Sn$_2$Au$_2$Sr (I4/mmm, #139), on the lattice of SrAu2Al2 by HSE → DOS within ~0.2 eV of E$_F$ 0.302 states/eV per atom